{"compound": "Nb6TlIn", "space_group": "Pm-3", "system": "1/1 superlattice", "method": "LAK", "near-Fermi-level density of states (DOS, window half-width ≈ 0.4 eV) [states/eV per atom]": 1.281}
{"compound": "Mo2Fe3Co2Ni3", "space_group": "Pm", "system": "1/1 superlattice", "method": "r²SCAN", "remark": "doubtful", "net spin moment [Bohr magnetons per atom]": 1.09}
{"compound": "Fe6Al2N", "space_group": "P4/mmm", "method": "PBEsol", "calculated density [g/cc]": 6.964, "avg. NN distance r_NN [Å]": 2.146, "length of lattice vector a [Å]": 3.714, "c lattice constant [Å]": 6.966, "mean Al–neighbor distance (12 nearest neighbors) [Å]": 2.574}
{"compound": "ordered CaGa2Sn0.5Ge0.5", "space_group": "Cmmm", "method": "HSE06", "remark": "doubtful: it includes the strain energy of another functional's geometry", "ΔH_f [eV per atom]": -0.26}
{"compound": "ZrSnO4", "space_group": "P-4m2", "system": "1/1 superlattice", "method": "HSE06", "calculated density [g/cc]": 6.675, "avg. NN distance r_NN [Å]": 2.033, "length of lattice vector a [Å]": 3.569, "c lattice constant [Å]": 5.351, "mean Zr–neighbor distance (4 nearest neighbors) [Å]": 2.034, "mean Sn–neighbor distance (4 nearest neighbors) [Å]": 2.033}
{"compound": "TaTiSi", "space_group": "P4/nbm", "system": "2/2 superlattice", "method": "r2SCAN+SOC", "calculated band gap [eV]": 0.00}
{"compound": "ordered CaSi0.5Ge0.5O3", "space_group": "R-3m", "system": "2/2 superlattice", "method": "SCAN", "volume per atom [Å³/atom]": 9.7}
{"compound": "Mg2PdCu3", "space_group": "R-3m", "method": "r²SCAN", "ΔH_f [eV per atom]": -0.27}
{"compound": "HfPd3", "space_group": "Pm-3m", "method": "HSEsol", "near-Fermi-level density of states (DOS, window half-width ≈ 0.4 eV) [states/eV per atom]": 0.252}
{"compound": "ordered CuCNSe0.5S0.5", "space_group": "Pm", "system": "1/1 superlattice", "method": "PBEsol", "remark": "doubtful", "conduction-band effective mass [mₑ]": 1.69}
{"compound": "PdPtSi", "space_group": "P6_3mc", "method": "PET-OMat-S (machine-learned potential)", "second-order elastic constant C44 [GPa]": 79.37, "frequency of the highest optical mode at Γ in the computed cell [cm^-1]": 319.0, "Poisson's ratio (Hill)": 0.334, "v_L (polycrystal) [km/s]": 4.507, "isotropic aggregate V_S [km/s]": 2.251, "θ_D from elastic constants [K]": 302.9}
{"compound": "TaS2", "system": "2D slab, bilayer, 0° twist, S at the hollow site", "method": "r²SCAN", "near-Fermi-level density of states (DOS, window half-width ≈ 0.2 eV) [states/eV per atom]": 0.761}
{"compound": "VPdIr2Pt2", "space_group": "C2/m", "system": "1/1 superlattice", "method": "LDA", "near-Fermi-level density of states (DOS, window half-width ≈ 0.4 eV) [states/eV per atom]": 1.217}
{"compound": "ordered Hf0.5Zr0.5S0.5Se1.5", "space_group": "Pm", "method": "r2SCAN+D3(BJ)", "strong-absorption edge at α = 10 × 10⁴ cm⁻¹ [eV]": 1.763, "reflectivity at 589 nm [%]": 43.11, "refractive index n (λ = 589 nm)": 4.309, "absorption index k at 589 nm": 1.453, "refractive index n (λ = 193 nm)": 1.993, "absorption index k at 193 nm": 2.045}
{"compound": "CaRhSi", "space_group": "P4/nmm", "method": "HSE06", "calculated band gap [eV]": 0.00}
{"compound": "ZnMoO4", "space_group": "P2/c", "method": "r²SCAN", "mean Zn–neighbor distance (6 nearest neighbors) [Å]": 2.108}
{"compound": "ordered IrSnSe0.5S0.5", "space_group": "Pc", "system": "2/2 superlattice", "method": "PET-OMat-S (machine-learned potential)", "θ_D from elastic constants [K]": 313.9}
{"compound": "CaPdAlGe", "space_group": "R3m", "method": "r²SCAN", "near-Fermi-level density of states (DOS, window half-width ≈ 0.4 eV) [states/eV per atom]": 0.435}
{"compound": "BaSrCaMg", "space_group": "P4mm", "system": "1 + 1 superlattice", "method": "PBEsol", "ΔH_f [eV per atom]": -0.02}
{"compound": "ordered CaRhSi0.5Ge0.5N", "space_group": "P2_1/m", "system": "2/2 superlattice", "method": "HLE17", "near-Fermi-level density of states (DOS, window half-width ≈ 0.4 eV) [states/eV per atom]": 0.212}
{"compound": "Au3PdIn", "space_group": "P3m1", "method": "HSE12s", "near-Fermi-level density of states (DOS, window half-width ≈ 0.4 eV) [states/eV per atom]": 0.270}
{"compound": "ZnCoPd6", "space_group": "P-6m2", "system": "1/1 superlattice", "method": "r²SCAN", "net spin moment [Bohr magnetons per atom]": 0.42}
{"compound": "Au8CuAgIn2", "space_group": "Pmmm", "system": "1 + 1 superlattice", "method": "r2SCAN+SOC", "near-Fermi-level density of states (DOS, window half-width ≈ 0.4 eV) [states/eV per atom]": 0.301}
{"compound": "Li2Nb2FeRuPb2", "space_group": "P-4m2", "system": "1/1 superlattice", "method": "BEEF-vdW", "remark": "doubtful", "conduction-band effective mass [mₑ]": 0.44}
{"compound": "CsKCAs2", "space_group": "C2/m", "system": "2/2 superlattice", "method": "HSE06", "remark": "doubtful", "conduction-band effective mass [mₑ]": 1.27}
{"compound": "ordered Zr0.5Ti0.5GeO4", "space_group": "P2/c", "system": "2/2 superlattice", "method": "MACE-MPA-0 (machine-learned potential)", "volume per atom [Å³/atom]": 11.6}
{"compound": "ordered Ta0.5Nb1.5CoNi", "space_group": "Cm", "system": "2/2 superlattice", "method": "r²SCAN", "mean Ni–neighbor distance (9 nearest neighbors) [Å]": 2.597, "mean Co–neighbor distance (9 nearest neighbors) [Å]": 2.592}
{"compound": "YScC3N6", "space_group": "P2_1/m", "system": "2/2 superlattice", "method": "PBEsol", "strong-absorption edge at α = 10 × 10⁴ cm⁻¹ [eV]": 3.223, "reflectivity at 589 nm [%]": 20.63, "refractive index n (λ = 589 nm)": 2.664, "absorption index k at 589 nm": 0.000, "refractive index n (λ = 193 nm)": 1.816, "absorption index k at 193 nm": 1.282}
{"compound": "Mg4Ag6InHg", "space_group": "P2/m", "system": "1/1 superlattice", "method": "HSE06", "near-Fermi-level density of states (DOS, window half-width ≈ 0.4 eV) [states/eV per atom]": 0.212}
{"compound": "LaCuAuGaGe", "space_group": "Imm2", "system": "1/1 superlattice", "method": "PET-MAD-S 1.6 (machine-learned potential)", "G_Hill [GPa]": 39.49, "aggregate Young's modulus Y (VRH) [GPa]": 103.3, "frequency of the highest optical mode at Γ in the computed cell [cm^-1]": 218.4, "Poisson's ratio (Hill)": 0.308, "v_L (polycrystal) [km/s]": 3.910, "isotropic aggregate V_S [km/s]": 2.058}
{"compound": "GdDyH6", "space_group": "P-6m2", "system": "1 + 1 superlattice", "method": "MACE-MPA-0 (machine-learned potential)", "ΔH_f [eV per atom]": -0.69}
{"compound": "FeCoNi2", "space_group": "P4/mmm", "method": "PBEsol", "net spin moment [Bohr magnetons per atom]": 1.38}